DFT results

Within MACE-MPA-0 (machine-learned potential), YZr3 (space group Pmm2) is found to have an average volume per atom of 24.9 A^3/atom.